FrAuSe (space group Cmcm), (100) surface, 7.3 Å film
functional: PBEsol
electron affinity (EA): 2.50 eV